| Compound | Symmetry | System | Method | Result |
|---|---|---|---|---|
| LiUFe4P4 | Cmmm | - | PBEsol+SOC | electronic DOS in a window of about ±0.4 eV centered on the Fermi energy 0.853 states/eV per atom; energy of mixing ΔE_mix (reference states: UFe2P2 and LiFe2P2, both in space group I4/mmm) -7.882 meV atom⁻¹ |
| A15 V3Pt | - | W-on-Pt substitution, 1 in 8 | rev-vdW-DF2 | electronic DOS in a window of about ±0.4 eV centered on the Fermi energy 1.113 states/eV per atom |
| TaNbRu4Co2 | Pmm2 | neutral vacant Ru site (site 3 of 4), 32-atom cell | r2SCAN+rVV10 | electronic DOS in a window of about ±0.4 eV centered on the Fermi energy 1.032 states/eV per atom |
| Mn3CoSi4 | R3 | Ir-on-Co substitution, 1 in 4 | DFT-r2SCAN | electronic DOS in a window of about ±0.4 eV centered on the Fermi energy 0.460 states/eV per atom; electron spin polarization in an energy window around E_F -47.41 %; net spin magnetic moment per cell 24.87 μ_B; highest spin magnetic moment among all atomic sites 2.447 μ_B |